Calculations on a neutral N atom interacting with a neutral Sr atom in vacuum (pair energy minus the sum of the isolated-atom energies, lowest state found) with scalar-relativistic ωB97M-V (remark: not checked against measurements) yield a V(r = 1.6 Å) of 0.825 eV, a V(r = 1.8 Å) of -0.762 eV and a V(r = 2 Å) of -1.029 eV.
Calculations on a neutral Ti atom interacting with a neutral Os atom in vacuum (pair energy minus the sum of the isolated-atom energies, lowest state found) with scalar-relativistic r²SCAN (remark: not checked against measurements; r2SCAN's free Ti atom has a configuration that isn't the lowest in CCSD(T); lacks spin-orbit coupling, which matters here) yield a V(r = 1 Å) of 126.3 eV, a V(r = 1.1 Å) of 73.04 eV, a V(r = 1.2 Å) of 40.59 eV, a V(r = 1.3 Å) of 20.71 eV, a V(r = 1.4 Å) of 8.740 eV and a V(r = 1.5 Å) of 1.754 eV.
Calculations on an isolated pair of neutral Ru and Ir atoms (lowest electronic state found, relative to the separate atoms) with scalar-relativistic CCSD(T) (remark: not checked against measurements; lacks spin-orbit coupling, which matters here) yield a V(r = 1.1 Å) of 145.0 eV, a V(r = 1.2 Å) of 86.30 eV, a V(r = 1.3 Å) of 50.35 eV, a V(r = 1.4 Å) of 28.39 eV, a V(r = 1.5 Å) of 15.09 eV and a V(r = 1.6 Å) of 7.164 eV.
With scalar-relativistic CCSD(T), we obtain for a neutral Be atom interacting with a neutral Au atom in vacuum (pair energy minus the sum of the isolated-atom energies, lowest state found) (remark: not checked against measurements) a V(r = 0.45 Å) of 703.7 eV, a V(r = 0.5 Å) of 517.2 eV, a V(r = 0.6 Å) of 296.6 eV, a V(r = 0.7 Å) of 179.0 eV, a V(r = 0.8 Å) of 110.3 eV and a V(r = 0.9 Å) of 67.40 eV.
Calculations on an isolated pair of neutral Cr and Se atoms (lowest electronic state found, relative to the separate atoms) with scalar-relativistic LDA (remark: not checked against measurements) yield a V(r = 1.2 Å) of 41.27 eV, a V(r = 1.3 Å) of 24.66 eV, a V(r = 1.4 Å) of 14.02 eV, a V(r = 1.5 Å) of 7.147 eV, a V(r = 1.6 Å) of 2.746 eV and a V(r = 1.8 Å) of -1.945 eV.
Calculations on a neutral B atom interacting with a neutral Mn atom in vacuum (pair energy minus the sum of the isolated-atom energies, lowest state found) with scalar-relativistic r²SCAN (remark: not checked against measurements) yield a V(r = 0.35 Å) of 749.8 eV, a V(r = 0.4 Å) of 536.1 eV, a V(r = 0.45 Å) of 394.9 eV, a V(r = 0.5 Å) of 294.9 eV, a V(r = 0.6 Å) of 163.9 eV and a V(r = 0.7 Å) of 90.53 eV.
Calculations on a neutral Ge atom interacting with a neutral Rb atom in vacuum (pair energy minus the sum of the isolated-atom energies, lowest state found) with scalar-relativistic CCSD(T) (remark: not checked against measurements) yield a V(r = 1.5 Å) of 21.85 eV, a V(r = 1.6 Å) of 15.25 eV, a V(r = 1.8 Å) of 7.566 eV, a V(r = 2 Å) of 3.758 eV, a V(r = 2.2 Å) of 1.782 eV and a V(r = 2.4 Å) of 0.262 eV.
With scalar-relativistic MP2, we obtain for a neutral He atom interacting with a neutral Xe atom in vacuum (pair energy minus the sum of the isolated-atom energies, lowest state found) (remark: the same calculation in r2SCAN missed its lab check on noble gases' repulsion below 80 eV) a V(r = 1.6 Å) of 5.642 eV, a V(r = 1.8 Å) of 3.057 eV, a V(r = 2 Å) of 1.612 eV, a V(r = 2.2 Å) of 0.827 eV, a V(r = 2.4 Å) of 0.411 eV and a V(r = 2.6 Å) of 0.196 eV.
Calculations on a neutral Mn atom interacting with a neutral Te atom in vacuum (pair energy minus the sum of the isolated-atom energies, lowest state found) with scalar-relativistic Hartree-Fock (remark: not checked against measurements) yield a V(r = 1.3 Å) of 52.53 eV, a V(r = 1.4 Å) of 35.55 eV, a V(r = 1.5 Å) of 24.17 eV, a V(r = 1.6 Å) of 16.29 eV, a V(r = 1.8 Å) of 6.919 eV and a V(r = 2 Å) of 2.396 eV.
With scalar-relativistic Hartree-Fock, we obtain for an isolated pair of neutral H and Br atoms (lowest electronic state found, relative to the separate atoms) (remark: not checked against measurements) a V(r = 1.2 Å) of -1.947 eV.
With scalar-relativistic PBE0, we obtain for a neutral Mg atom interacting with a neutral Te atom in vacuum (pair energy minus the sum of the isolated-atom energies, lowest state found) (remark: not checked against measurements; the basis may hold a barely bound electron too tightly) a V(r = 0.4 Å) of 2231.4 eV.
Calculations on a neutral Rb atom interacting with a neutral Xe atom in vacuum (pair energy minus the sum of the isolated-atom energies, lowest state found) with scalar-relativistic PBE0 (remark: not checked against measurements) yield a V(r = 0.7 Å) of 1005.9 eV, a V(r = 0.8 Å) of 615.5 eV, a V(r = 0.9 Å) of 395.7 eV, a V(r = 1 Å) of 267.2 eV, a V(r = 1.1 Å) of 186.7 eV and a V(r = 1.2 Å) of 132.6 eV.
With scalar-relativistic r²SCAN, we obtain for a neutral Nb atom interacting with a neutral Pt atom in vacuum (pair energy minus the sum of the isolated-atom energies, lowest state found) (remark: not checked against measurements; lacks spin-orbit coupling, which matters here) a V(r = 1.1 Å) of 146.7 eV, a V(r = 1.2 Å) of 89.64 eV, a V(r = 1.3 Å) of 53.98 eV, a V(r = 1.4 Å) of 31.36 eV, a V(r = 1.5 Å) of 17.14 eV and a V(r = 1.6 Å) of 8.221 eV.
With scalar-relativistic r²SCAN, we obtain for a neutral Y atom interacting with a neutral Hf atom in vacuum (pair energy minus the sum of the isolated-atom energies, lowest state found) (remark: not checked against measurements; lacks spin-orbit coupling, which matters here) a V(r = 1.1 Å) of 139.2 eV, a V(r = 1.2 Å) of 89.34 eV, a V(r = 1.3 Å) of 57.72 eV, a V(r = 1.4 Å) of 37.43 eV, a V(r = 1.5 Å) of 23.90 eV and a V(r = 1.6 Å) of 14.97 eV.
With scalar-relativistic PBE0, we obtain for a neutral C atom interacting with a neutral Ga atom in vacuum (pair energy minus the sum of the isolated-atom energies, lowest state found) (remark: not checked against measurements) a V(r = 0.9 Å) of 46.26 eV, a V(r = 1 Å) of 29.05 eV, a V(r = 1.1 Å) of 17.57 eV, a V(r = 1.2 Å) of 9.996 eV, a V(r = 1.3 Å) of 5.054 eV and a V(r = 1.4 Å) of 1.915 eV.
Calculations on a neutral Ar atom interacting with a neutral Sb atom in vacuum (pair energy minus the sum of the isolated-atom energies, lowest state found) with scalar-relativistic Hartree-Fock (remark: not checked against measurements) yield a V(r = 0.6 Å) of 985.7 eV, a V(r = 0.7 Å) of 587.7 eV, a V(r = 0.8 Å) of 367.0 eV, a V(r = 0.9 Å) of 241.8 eV, a V(r = 1 Å) of 165.2 eV and a V(r = 1.1 Å) of 115.2 eV.
Calculations on a neutral Ti atom interacting with a neutral Ba atom in vacuum (pair energy minus the sum of the isolated-atom energies, lowest state found) with scalar-relativistic r²SCAN (remark: not checked against measurements; r2SCAN's free Ti atom has a configuration that isn't the lowest in CCSD(T)) yield a V(r = 1 Å) of 174.3 eV, a V(r = 1.1 Å) of 114.3 eV, a V(r = 1.2 Å) of 76.60 eV, a V(r = 1.3 Å) of 51.60 eV, a V(r = 1.4 Å) of 34.46 eV and a V(r = 1.5 Å) of 22.94 eV.
With scalar-relativistic ωB97M-V, we obtain for an isolated pair of neutral Sr atoms (lowest electronic state found, relative to the separate atoms) (remark: not checked against measurements) a V(r = 0.7 Å) of 725.8 eV, a V(r = 0.8 Å) of 463.0 eV, a V(r = 0.9 Å) of 307.7 eV, a V(r = 1 Å) of 209.0 eV, a V(r = 1.1 Å) of 145.0 eV and a V(r = 1.2 Å) of 101.6 eV.
With scalar-relativistic MP2, we obtain for a neutral H atom interacting with a neutral P atom in vacuum (pair energy minus the sum of the isolated-atom energies, lowest state found) (remark: not checked against measurements) a V(r = 0.25 Å) of 252.4 eV, a V(r = 0.3 Å) of 178.6 eV, a V(r = 0.35 Å) of 132.4 eV, a V(r = 0.4 Å) of 100.9 eV, a V(r = 0.45 Å) of 77.74 eV and a V(r = 0.5 Å) of 60.00 eV.
With scalar-relativistic CCSD(T), we obtain for a neutral Si atom interacting with a neutral Sc atom in vacuum (pair energy minus the sum of the isolated-atom energies, lowest state found) (remark: not checked against measurements) a V(r = 1 Å) of 75.96 eV, a V(r = 1.1 Å) of 48.14 eV, a V(r = 1.2 Å) of 30.56 eV, a V(r = 1.3 Å) of 19.59 eV, a V(r = 1.4 Å) of 12.65 eV and a V(r = 1.5 Å) of 8.121 eV.
With scalar-relativistic LDA, we obtain for a neutral Al atom interacting with a neutral Se atom in vacuum (pair energy minus the sum of the isolated-atom energies, lowest state found) (remark: not checked against measurements; the basis may hold a barely bound electron too tightly) a V(r = 0.6 Å) of 515.1 eV.
Calculations on a neutral Cl atom interacting with a neutral Rb atom in vacuum (pair energy minus the sum of the isolated-atom energies, lowest state found) with scalar-relativistic ωB97M-V (remark: not checked against measurements) yield a V(r = 1.8 Å) of 4.848 eV, a V(r = 2 Å) of -0.018 eV and a V(r = 2.2 Å) of -2.587 eV.
Calculations on a neutral Ti atom interacting with a neutral Bi atom in vacuum (pair energy minus the sum of the isolated-atom energies, lowest state found) with scalar-relativistic ωB97M-V (remark: not checked against measurements; lacks spin-orbit coupling, which matters here) yield a V(r = 1.1 Å) of 135.2 eV, a V(r = 1.2 Å) of 91.96 eV, a V(r = 1.3 Å) of 61.88 eV, a V(r = 1.4 Å) of 41.67 eV, a V(r = 1.5 Å) of 28.22 eV and a V(r = 1.6 Å) of 18.83 eV.
With scalar-relativistic CCSD(T), we obtain for a neutral Cr atom interacting with a neutral Xe atom in vacuum (pair energy minus the sum of the isolated-atom energies, lowest state found) (remark: not checked against measurements) a V(r = 0.45 Å) of 2821.6 eV, a V(r = 0.5 Å) of 2050.6 eV, a V(r = 0.6 Å) of 1114.2 eV, a V(r = 0.7 Å) of 657.3 eV, a V(r = 0.8 Å) of 414.5 eV and a V(r = 0.9 Å) of 271.8 eV.